Calculated properties

crystal & symmetry & method & calculated band gap [eV] \\
\hline
Rb2AgLaBr6 & Fm-3m, #225 & HSE06 & 4.42 \\